{"formula": "PbSn3Ge4Si4", "sg": "P1, #1", "xc": "LAK", "remark": "doubtful: it includes the strain energy of another functional's geometry", "ΔH_mix relative to SnGeSi (C2/m) and PbGeSi (C2/m) [meV atom⁻¹]": 5.930}